PET-MAD-S 1.6 (machine-learned potential) gives BaPd₂PAs in P4mm a formation energy of -0.88 eV per atom.
LDA gives W₂O₃S₃ in Cmm2 (remark: doubtful: it includes the strain energy of another functional's geometry) a formation energy of -1.21 eV per atom.
SevenNet-l3i5 (machine-learned potential) gives perovskite MgCNi₃ a formation energy of -0.19 eV per atom.
SCAN predicts that ordered Si₀.₃Ge₀.₇ in R3m (remark: doubtful: it includes the strain energy of another functional's geometry) has a formation energy of 0.02 eV per atom.
PBE gives TaWMoN3 in P3m1 a formation energy of -0.50 eV per atom.
LAK gives a freestanding sheet of BiSbSeTe₂ a formation energy of -0.16 eV per atom.
r²SCAN+rVV10 gives CdPbO2 in P4mm a formation energy of -1.05 eV per atom.
PBEsol predicts that YGaN₂ in I4₁/amd has a formation energy of -0.93 eV per atom.